orthorhombic antimony trisulfide | r2SCAN+rVV10 | density: 4.57 g/cm³ | energy above competing phases: -68 meV/atom | cohesive energy: 3.28 eV/atom [experiment: density = 4.56 g/cm³ (stibnite), cohesive energy = 3.12 eV per atom (heats of formation)]
HgBeTe2 (space group I-42d, #122) | r²SCAN | net moment: 0.00 μB per atom
Ca6Pb2ON (space group Fm-3m, #225) | revTPSS | net moment: 0.00 μB per atom
silver niobate (space group R3c, #161) | G0W0 with spin-orbit coupling | computed band gap: 3.54 eV [experiment: AgNbO3 (phase not stated): band gap = 2.86 eV]